Relaxed structures from a DFT study of atomic H adsorbed on Al/Rh-terminated RhAl(110) precovered with 3.0 CH2CHCH2 per nm²

They can include metastable forms and reference structures, such as a clean host or a free molecule. Learned potentials proposed many of the starting structures, and made any amorphous part.

A slab (Al32C9H16Rh32), relaxed in rev-vdW-DF2 with the first 32 atoms held:
89
Lattice="10.3569 0 0 -3.4523 9.7646 0 0 0 22.5" pbc="T T F"
Rh 0.863 1.221 6
Al 3.452 1.221 6
Rh 6.042 1.221 6
Al 8.631 1.221 6
Al 0 3.662 6
Rh 2.589 3.662 6
Al 5.178 3.662 6
Rh 7.768 3.662 6
Rh -0.863 6.103 6
Al 1.726 6.103 6
Rh 4.315 6.103 6
Al 6.905 6.103 6
Al -1.726 8.544 6
Rh 0.863 8.544 6
Al 3.452 8.544 6
Rh 6.042 8.544 6
Al 0 0 8.114
Rh 2.589 0 8.114
Al 5.178 0 8.114
Rh 7.768 0 8.114
Rh -0.863 2.441 8.114
Al 1.726 2.441 8.114
Rh 4.315 2.441 8.114
Al 6.905 2.441 8.114
Al -1.726 4.882 8.114
Rh 0.863 4.882 8.114
Al 3.452 4.882 8.114
Rh 6.042 4.882 8.114
Rh -2.589 7.324 8.114
Al 0 7.324 8.114
Rh 2.589 7.324 8.114
Al 5.179 7.324 8.114
Rh 0.87 1.213 10.197
Rh 6.064 1.206 10.208
Rh 7.778 3.649 10.191
Rh 2.567 3.686 10.204
Al 5.179 3.667 10.224
Rh -0.858 6.093 10.207
Rh 4.29 6.114 10.189
Rh 6.038 8.543 10.204
Rh 0.854 8.554 10.202
Al 3.452 1.229 10.258
Al 8.621 1.219 10.275
Al -0.001 3.67 10.262
Al 1.718 6.103 10.271
Al 6.893 6.091 10.263
Al -1.726 8.547 10.27
Al 3.455 8.55 10.264
Al 5.12 0.072 12.311
Al 10.302 0.05 12.297
Al 1.783 2.415 12.285
Rh 4.357 2.497 12.274
Rh 5.998 4.823 12.292
Al 8.535 4.932 12.325
Al 0.035 7.295 12.285
Al 5.224 7.257 12.305
Al 6.936 2.436 12.377
Rh -0.834 2.487 12.364
Rh 0.83 4.856 12.446
Al 3.402 4.934 12.367
Rh -2.574 7.371 12.376
Rh 2.594 7.382 12.367
Rh 4.301 9.736 12.44
Rh -0.889 9.76 12.439
H 4.745 3.947 13.397
C -0.61 2.86 14.504
C -0.098 4.226 14.531
C -2.232 7.681 14.512
C 2.875 7.696 14.513
C -1.894 9.101 14.522
C 3.317 9.082 14.543
C 1.276 4.56 14.605
C 4.669 9.489 14.618
C -0.581 9.62 14.636
H 0.73 0.031 14.725
H 6.007 0.077 14.764
H 1.984 3.754 14.83
H -0.826 5.01 14.78
H 0.093 2.13 14.931
H 3.617 6.987 14.905
H -1.414 7.052 14.894
H 5.405 8.715 14.865
H 0.208 8.92 14.927
H 8.347 0.709 15.025
H 3.007 0.87 15.014
H 8.754 2.764 14.958
H 1.557 5.525 15.024
H 7.186 7.433 15.018
H 1.895 7.541 14.979

A slab (Al32C9H16Rh32), relaxed in rev-vdW-DF2 with the first 32 atoms held:
89
Lattice="10.3569 0 0 -3.4523 9.7646 0 0 0 22.5" pbc="T T F"
Rh 0.863 1.221 6
Al 3.452 1.221 6
Rh 6.042 1.221 6
Al 8.631 1.221 6
Al 0 3.662 6
Rh 2.589 3.662 6
Al 5.178 3.662 6
Rh 7.768 3.662 6
Rh -0.863 6.103 6
Al 1.726 6.103 6
Rh 4.315 6.103 6
Al 6.905 6.103 6
Al -1.726 8.544 6
Rh 0.863 8.544 6
Al 3.452 8.544 6
Rh 6.042 8.544 6
Al 0 0 8.114
Rh 2.589 0 8.114
Al 5.178 0 8.114
Rh 7.768 0 8.114
Rh -0.863 2.441 8.114
Al 1.726 2.441 8.114
Rh 4.315 2.441 8.114
Al 6.905 2.441 8.114
Al -1.726 4.882 8.114
Rh 0.863 4.882 8.114
Al 3.452 4.882 8.114
Rh 6.042 4.882 8.114
Rh -2.589 7.324 8.114
Al 0 7.324 8.114
Rh 2.589 7.324 8.114
Al 5.179 7.324 8.114
Rh 0.901 1.201 10.202
Rh 6.054 1.216 10.199
Al 8.64 1.219 10.249
Al -0.004 3.653 10.23
Rh 2.591 3.654 10.2
Rh 7.742 3.682 10.208
Rh -0.875 6.106 10.19
Rh 4.322 6.097 10.204
Rh 0.856 8.549 10.198
Rh 6.036 8.547 10.2
Al 3.451 1.219 10.28
Al 5.18 3.665 10.268
Al 1.727 6.095 10.259
Al 6.91 6.089 10.274
Al -1.717 8.544 10.257
Al 3.46 8.545 10.266
Rh -0.837 2.43 12.236
Al 5.148 0.025 12.282
Al 10.326 0.028 12.3
Al 6.984 2.4 12.309
Rh 0.843 4.797 12.306
Al 3.381 4.899 12.316
Al 0.088 7.258 12.292
Al 5.25 7.279 12.298
Al 1.758 2.421 12.409
Rh 4.373 2.46 12.372
Rh 6.035 4.848 12.447
Al -1.709 4.888 12.389
Rh -2.546 7.349 12.352
Rh 2.638 7.36 12.365
Rh -0.862 9.714 12.443
Rh 4.324 9.731 12.439
H -0.115 4.849 13.682
C 4.587 2.828 14.518
C -2.219 7.615 14.492
C 2.797 7.814 14.5
C -1.102 8.551 14.515
C 4.032 8.593 14.515
C 2.218 0.193 14.62
C 7.547 0.242 14.628
C 5.737 3.72 14.554
C 5.654 5.131 14.622
H 4.955 8.037 14.73
H -0.116 8.12 14.737
H 6.711 3.267 14.782
H 1.228 0.592 14.867
H 6.627 0.759 14.918
H 3.664 3.281 14.906
H 4.673 5.558 14.855
H -1.968 6.639 14.924
H 7.221 8.024 14.941
H 1.936 8.389 14.873
H 8.46 0.698 15.014
H 3.045 0.765 15.038
H 4.777 1.856 14.987
H 6.498 5.683 15.034
H 2.86 6.847 15.009

A slab (Al32C9H16Rh32), relaxed in rev-vdW-DF2 with the first 32 atoms held:
89
Lattice="10.3569 0 0 -3.4523 9.7646 0 0 0 22.5" pbc="T T F"
Rh 0.863 1.221 6
Al 3.452 1.221 6
Rh 6.042 1.221 6
Al 8.631 1.221 6
Al 0 3.662 6
Rh 2.589 3.662 6
Al 5.178 3.662 6
Rh 7.768 3.662 6
Rh -0.863 6.103 6
Al 1.726 6.103 6
Rh 4.315 6.103 6
Al 6.905 6.103 6
Al -1.726 8.544 6
Rh 0.863 8.544 6
Al 3.452 8.544 6
Rh 6.042 8.544 6
Al 0 0 8.114
Rh 2.589 0 8.114
Al 5.178 0 8.114
Rh 7.768 0 8.114
Rh -0.863 2.441 8.114
Al 1.726 2.441 8.114
Rh 4.315 2.441 8.114
Al 6.905 2.441 8.114
Al -1.726 4.882 8.114
Rh 0.863 4.882 8.114
Al 3.452 4.882 8.114
Rh 6.042 4.882 8.114
Rh -2.589 7.324 8.114
Al 0 7.324 8.114
Rh 2.589 7.324 8.114
Al 5.179 7.324 8.114
Rh 0.862 1.225 10.201
Rh 6.057 1.216 10.188
Rh 7.79 3.643 10.201
Rh 2.573 3.679 10.191
Al 5.175 3.658 10.223
Rh -0.873 6.11 10.202
Rh 4.29 6.115 10.208
Rh 0.875 8.544 10.211
Rh 6.048 8.54 10.2
Al 3.459 1.235 10.264
Al 8.632 1.227 10.274
Al 0 3.659 10.262
Al 1.729 6.11 10.272
Al 6.901 6.098 10.258
Al -1.729 8.543 10.271
Al 3.447 8.54 10.263
Al 10.308 0.038 12.301
Al 5.11 0.069 12.316
Al 1.81 2.409 12.316
Rh 4.366 2.493 12.29
Rh 6.014 4.817 12.271
Al 8.55 4.9 12.296
Al 0.046 7.285 12.286
Al 5.238 7.277 12.299
Al 6.926 2.406 12.37
Rh -0.84 2.458 12.429
Rh 0.827 4.854 12.369
Al 3.397 4.908 12.364
Rh -2.573 7.338 12.442
Rh -0.904 9.73 12.38
Rh 4.297 9.711 12.364
Rh 2.618 7.364 12.453
H 4.769 3.976 13.393
C -0.567 3.7 14.529
C 0.634 4.512 14.521
C -1.564 7.931 14.517
C 2.841 8.426 14.532
C -1.145 9.332 14.514
C 3.88 9.457 14.495
C -0.593 2.288 14.624
C 3.112 7.038 14.6
C 7.454 7.488 14.637
H 8.84 4.226 14.707
H -0.776 7.19 14.716
H 4.144 6.728 14.805
H 1.83 8.755 14.806
H 1.545 0.236 14.934
H 6.998 0.649 14.916
H 0.341 1.799 14.918
H 1.524 4.001 14.912
H 6.704 8.232 14.924
H 8.865 1.812 15.015
H 0.502 5.496 14.985
H 2.362 6.375 15.03
H 7.258 6.484 15.014
H 4.822 9.136 14.959
H -0.18 9.511 15.001

A slab (Al32C9H16Rh32), relaxed in rev-vdW-DF2 with the first 32 atoms held:
89
Lattice="10.3569 0 0 -3.4523 9.7646 0 0 0 22.5" pbc="T T F"
Rh 0.863 1.221 6
Al 3.452 1.221 6
Rh 6.042 1.221 6
Al 8.631 1.221 6
Al 0 3.662 6
Rh 2.589 3.662 6
Al 5.178 3.662 6
Rh 7.768 3.662 6
Rh -0.863 6.103 6
Al 1.726 6.103 6
Rh 4.315 6.103 6
Al 6.905 6.103 6
Al -1.726 8.544 6
Rh 0.863 8.544 6
Al 3.452 8.544 6
Rh 6.042 8.544 6
Al 0 0 8.114
Rh 2.589 0 8.114
Al 5.178 0 8.114
Rh 7.768 0 8.114
Rh -0.863 2.441 8.114
Al 1.726 2.441 8.114
Rh 4.315 2.441 8.114
Al 6.905 2.441 8.114
Al -1.726 4.882 8.114
Rh 0.863 4.882 8.114
Al 3.452 4.882 8.114
Rh 6.042 4.882 8.114
Rh -2.589 7.324 8.114
Al 0 7.324 8.114
Rh 2.589 7.324 8.114
Al 5.179 7.324 8.114
Rh 0.856 1.23 10.189
Al 3.458 1.227 10.229
Rh 6.072 1.191 10.202
Rh 2.562 3.679 10.207
Al 5.183 3.653 10.249
Rh 7.763 3.665 10.2
Rh -0.856 6.098 10.204
Rh 4.324 6.093 10.199
Rh 0.871 8.545 10.2
Rh 6.034 8.548 10.198
Al 8.633 1.212 10.257
Al 0.014 3.66 10.274
Al 1.723 6.1 10.268
Al 6.906 6.095 10.266
Al -1.719 8.545 10.259
Al 3.452 8.545 10.28
Rh 4.334 2.419 12.235
Rh 2.662 0.048 12.307
Al 6.868 2.461 12.299
Al -1.661 4.828 12.298
Al 3.517 4.82 12.307
Al 5.144 7.344 12.283
Al -0.04 7.384 12.315
Al -3.362 9.702 12.292
Rh 7.814 0.016 12.443
Al 1.727 2.422 12.389
Rh 9.484 2.389 12.352
Rh 0.892 4.897 12.448
Rh 6.075 4.886 12.439
Rh 2.59 7.263 12.372
Rh 7.749 7.266 12.366
Al 1.755 9.741 12.407
H 2.296 0.934 13.684
C 8.814 0.619 14.515
C 9.348 1.977 14.49
C 7.05 5.535 14.515
C 2.307 6.94 14.517
C 7.384 6.956 14.502
C 7.439 0.298 14.615
C 5.735 5.015 14.628
C 0.506 5.151 14.623
C 1.859 5.555 14.553
H 7.877 4.843 14.73
H 6.082 9.587 14.745
H 2.618 4.794 14.78
H 6.743 1.111 14.854
H -0.004 2.048 14.922
H 8.67 2.717 14.94
H 4.946 5.716 14.916
H -0.231 5.926 14.861
H 6.562 7.582 14.879
H 1.566 7.654 14.904
H 5.599 4.003 15.014
H 0.277 4.168 15.034
H 3.285 7.093 14.988
H -2.036 7.211 15.008
H 3.703 9.099 15.035

A slab (Al32C9H16Rh32), relaxed in rev-vdW-DF2 with the first 32 atoms held:
89
Lattice="10.3569 0 0 -3.4523 9.7646 0 0 0 22.5" pbc="T T F"
Rh 0.863 1.221 6
Al 3.452 1.221 6
Rh 6.042 1.221 6
Al 8.631 1.221 6
Al 0 3.662 6
Rh 2.589 3.662 6
Al 5.178 3.662 6
Rh 7.768 3.662 6
Rh -0.863 6.103 6
Al 1.726 6.103 6
Rh 4.315 6.103 6
Al 6.905 6.103 6
Al -1.726 8.544 6
Rh 0.863 8.544 6
Al 3.452 8.544 6
Rh 6.042 8.544 6
Al 0 0 8.114
Rh 2.589 0 8.114
Al 5.178 0 8.114
Rh 7.768 0 8.114
Rh -0.863 2.441 8.114
Al 1.726 2.441 8.114
Rh 4.315 2.441 8.114
Al 6.905 2.441 8.114
Al -1.726 4.882 8.114
Rh 0.863 4.882 8.114
Al 3.452 4.882 8.114
Rh 6.042 4.882 8.114
Rh -2.589 7.324 8.114
Al 0 7.324 8.114
Rh 2.589 7.324 8.114
Al 5.179 7.324 8.114
Rh 0.898 1.202 10.185
Rh 6.036 1.23 10.204
Al -0.009 3.646 10.228
Rh 2.596 3.65 10.211
Rh 7.751 3.678 10.19
Rh -0.887 6.116 10.209
Rh 4.315 6.107 10.199
Rh 0.875 8.536 10.195
Rh 6.047 8.544 10.206
Al 3.458 1.227 10.277
Al 8.642 1.228 10.252
Al 5.177 3.653 10.266
Al 1.732 6.098 10.256
Al 6.918 6.101 10.277
Al -1.728 8.536 10.261
Al 3.455 8.539 10.269
Rh -0.836 2.431 12.247
Al 5.148 0.024 12.282
Al 10.318 0.049 12.316
Al 6.994 2.381 12.325
Rh 0.85 4.793 12.286
Al 3.405 4.899 12.297
Al 0.067 7.256 12.288
Al 5.241 7.264 12.297
Al 1.744 2.401 12.406
Rh 4.354 2.453 12.448
Rh 6.03 4.826 12.372
Al 8.635 4.865 12.389
Rh -2.557 7.341 12.434
Rh 2.616 7.327 12.427
Rh -0.863 9.701 12.366
Rh 4.3 9.709 12.375
H -0.122 4.834 13.659
C 5.3 3.082 14.53
C 5.77 4.463 14.511
C -1.575 7.941 14.519
C 3.616 7.98 14.517
C -1.102 9.321 14.503
C 3.958 9.4 14.509
C 3.94 2.699 14.619
C 2.3 7.469 14.625
C 7.414 7.583 14.604
H 4.44 7.282 14.724
H 6.057 2.32 14.762
H -0.837 7.16 14.752
H 1.625 0.272 14.913
H 6.594 0.265 14.893
H 3.205 3.476 14.859
H 5.039 5.17 14.928
H 1.515 8.174 14.916
H 6.709 8.381 14.861
H 3.699 1.718 15.024
H 6.754 4.587 14.977
H 2.152 6.452 14.99
H 7.156 6.606 15.009
H -0.119 9.45 14.97
H 4.896 9.643 15.017

A slab (Al32C9H15Rh32), relaxed in rev-vdW-DF2 with the first 32 atoms held:
88
Lattice="10.3569 0 0 -3.4523 9.7646 0 0 0 22.5" pbc="T T F"
Rh 0.863 1.221 6
Al 3.452 1.221 6
Rh 6.042 1.221 6
Al 8.631 1.221 6
Al 0 3.662 6
Rh 2.589 3.662 6
Al 5.178 3.662 6
Rh 7.768 3.662 6
Rh -0.863 6.103 6
Al 1.726 6.103 6
Rh 4.315 6.103 6
Al 6.905 6.103 6
Al -1.726 8.544 6
Rh 0.863 8.544 6
Al 3.452 8.544 6
Rh 6.042 8.544 6
Al 0 0 8.114
Rh 2.589 0 8.114
Al 5.178 0 8.114
Rh 7.768 0 8.114
Rh -0.863 2.441 8.114
Al 1.726 2.441 8.114
Rh 4.315 2.441 8.114
Al 6.905 2.441 8.114
Al -1.726 4.882 8.114
Rh 0.863 4.882 8.114
Al 3.452 4.882 8.114
Rh 6.042 4.882 8.114
Rh -2.589 7.324 8.114
Al 0 7.324 8.114
Rh 2.589 7.324 8.114
Al 5.179 7.324 8.114
Rh 0.87 1.214 10.197
Rh 6.074 1.2 10.204
Rh 7.789 3.642 10.186
Rh 2.56 3.689 10.198
Al 5.18 3.668 10.238
Rh -0.857 6.094 10.202
Rh 4.281 6.12 10.184
Rh 6.038 8.543 10.204
Rh 0.853 8.554 10.198
Al 3.455 1.234 10.253
Al 8.618 1.221 10.283
Al 0 3.669 10.265
Al 1.724 6.098 10.285
Al 6.89 6.087 10.253
Al -1.726 8.548 10.266
Al 3.455 8.55 10.267
Rh 4.322 2.476 12.241
Al 5.123 0.072 12.309
Al 10.3 0.051 12.296
Al 1.782 2.427 12.296
Rh 6.014 4.866 12.253
Al 8.537 4.931 12.324
Al 0.036 7.299 12.282
Al 5.219 7.256 12.315
Rh -0.838 2.485 12.366
Al 6.891 2.47 12.432
Rh 0.827 4.87 12.446
Al 3.457 4.893 12.443
Rh -2.569 7.373 12.365
Rh 2.593 7.383 12.371
Rh 4.297 9.736 12.445
Rh -0.889 9.759 12.431
C -0.606 2.84 14.506
C -0.165 4.228 14.523
C -2.201 7.679 14.498
C 2.845 7.733 14.513
C -1.887 9.105 14.504
C 3.331 9.105 14.543
C 1.185 4.644 14.623
C 4.697 9.465 14.612
C -0.582 9.646 14.625
H 0.726 0.02 14.712
H -0.942 4.975 14.739
H 6.05 0.125 14.777
H 5.408 8.664 14.847
H 0.135 2.146 14.929
H 1.934 3.887 14.88
H 3.561 7.001 14.911
H -1.368 7.064 14.87
H 0.217 8.959 14.923
H 8.412 0.672 15.028
H 2.99 0.898 15.001
H 8.764 2.697 14.959
H 1.395 5.632 15.029
H 7.226 7.414 15.011
H 1.86 7.612 14.978
